Within r2SCAN+U shifted to the HSE06 gap, CaNiPt$_{3}$O$_{8}$ (No. 166) is found to have a refractive index at long wavelengths of 2.19, an electronic permittivity of 4.81, a refractive index at 589 nm of 2.27, a birefringence at long wavelengths of 0.316, a birefringence at 589 nm of 0.357 and a Abbe number of 21.

C$_{14}$H$_{26}$MgO$_{20}$S$_{2}$ (No. 2) was studied in r2SCAN+rVV10 shifted to the HSE06 gap, where its refractive index at long wavelengths equals 1.65, its electronic permittivity equals 2.73, its refractive index at 589 nm equals 1.69, its birefringence at long wavelengths equals 0.270, its birefringence at 589 nm equals 0.309 and its Abbe number equals 24.

Zn2GeBr6 (C2/c) was studied in r2SCAN+rVV10 shifted to the HSE06 gap, where its refractive index at long wavelengths equals 2.06, its electronic permittivity equals 4.23, its refractive index at 589 nm equals 2.14, its birefringence at long wavelengths equals 0.058, its birefringence at 589 nm equals 0.063 and its Abbe number equals 16.

Within r2SCAN+rVV10 shifted to the HSE06 gap, NpCl$_{3}$ (No. 176) is found to have a refractive index at long wavelengths of 1.92, an electronic permittivity of 3.69, a refractive index at 589 nm of 1.96, a birefringence at long wavelengths of 0.045, a birefringence at 589 nm of 0.049 and a Abbe number of 36.

Na$_{3}$Tl$_{2}$NiO$_{6}$ (No. 12) was studied in r2SCAN+U shifted to the HSE06 gap, where its refractive index at long wavelengths equals 2.19, its electronic permittivity equals 4.80, its refractive index at 589 nm equals 2.39, its birefringence at long wavelengths equals 0.324, its birefringence at 589 nm equals 0.470 and its onset of direct absorption at 1 per μm equals 2.22 eV.

AgMnPaS$_{4}$ (No. 74) was studied in r2SCAN shifted to the HSE06 gap, where its refractive index at long wavelengths equals 2.68, its electronic permittivity equals 7.20, its refractive index at 589 nm equals 3.28, its birefringence at long wavelengths equals 0.159, its birefringence at 589 nm equals 0.337 and its onset of direct absorption at 1 per μm equals 2.04 eV.

Zn3As2O6 (P21/c) was studied in r2SCAN shifted to the HSE06 gap, where its refractive index at long wavelengths equals 1.79, its electronic permittivity equals 3.22, its refractive index at 589 nm equals 1.83, its birefringence at long wavelengths equals 0.035, its birefringence at 589 nm equals 0.037 and its Abbe number equals 32. When Zn3As2O6 (reinerite, Pbam) is measured, the refractive index is 1.74 (at 589 nm, least principal value).

Within r2SCAN+rVV10 shifted to the HSE06 gap, C$_{10}$H$_{13}$Cl$_{3}$CoN$_{4}$ (No. 9) is found to have a refractive index at long wavelengths of 1.73, an electronic permittivity of 3.01, a refractive index at 589 nm of 1.77, a birefringence at long wavelengths of 0.287, a birefringence at 589 nm of 0.314 and a Abbe number of 29.

PbZnF$_{6}$ (No. 148) was studied in r2SCAN shifted to the HSE06 gap, where its refractive index at long wavelengths equals 1.60, its electronic permittivity equals 2.56, its refractive index at 589 nm equals 1.63, its birefringence at long wavelengths equals 0.011, its birefringence at 589 nm equals 0.013 and its Abbe number equals 31.

CsErGeSe$_{3}$ (No. 11) was studied in r2SCAN+rVV10 shifted to the HSE06 gap, where its refractive index at long wavelengths equals 2.58, its electronic permittivity equals 6.63, its refractive index at 589 nm equals 3.04, its birefringence at long wavelengths equals 0.451, its birefringence at 589 nm equals 1.278 and its onset of direct absorption at 1 per μm equals 1.68 eV.

Tl$_{2}$ZnGeTe$_{4}$ (No. 121) was studied in r2SCAN shifted to the HSE06 gap+SOC, where its refractive index at long wavelengths equals 3.65, its electronic permittivity equals 13.3, its refractive index at 589 nm equals 3.95, its birefringence at long wavelengths equals 0.172, its birefringence at 589 nm equals 0.808 and its onset of direct absorption at 1 per μm equals 0.98 eV.

Within r2SCAN+U shifted to the HSE06 gap, Sr$_{3}$Ga$_{8}$Ti$_{3}$O$_{20}$ (No. 2) is found to have a refractive index at long wavelengths of 1.89, an electronic permittivity of 3.58, a refractive index at 589 nm of 1.68, a birefringence at long wavelengths of 0.133, a birefringence at 589 nm of 0.916 and an onset of direct absorption at 1 per μm of 1.83 eV.

Rb$_{3}$Li$_{2}$PuBr$_{9}$ (No. 164) was studied in r2SCAN+rVV10 shifted to the HSE06 gap, where its refractive index at long wavelengths equals 1.86, its electronic permittivity equals 3.45, its refractive index at 589 nm equals 2.00, its birefringence at long wavelengths equals 0.054, its birefringence at 589 nm equals 0.158 and its onset of direct absorption at 1 per μm equals 1.86 eV.

Within r2SCAN+rVV10 shifted to the HSE06 gap, W$_{2}$MoSe$_{4}$S$_{2}$ (No. 156) is found to have a refractive index at long wavelengths of 3.42, an electronic permittivity of 11.7, a refractive index at 589 nm of 4.21, a birefringence at long wavelengths of 0.738, a birefringence at 589 nm of 1.492 and an onset of direct absorption at 1 per μm of 1.89 eV.

Within r2SCAN+rVV10 shifted to the HSE06 gap, Rb$_{3}$Bi$_{2}$PuTe$_{6}$ (No. 12) is found to have a refractive index at long wavelengths of 2.69, an electronic permittivity of 7.24, a refractive index at 589 nm of 2.96, a birefringence at long wavelengths of 0.250, a birefringence at 589 nm of 0.370 and an onset of direct absorption at 1 per μm of 2.85 eV.

YAg$_{2}$O$_{4}$ (No. 15) was studied in r2SCAN shifted to the HSE06 gap, where its refractive index at long wavelengths equals 2.80, its electronic permittivity equals 7.83, its refractive index at 589 nm equals 2.25, its birefringence at long wavelengths equals 0.245, its birefringence at 589 nm equals 1.432 and its onset of direct absorption at 1 per μm equals 1.71 eV.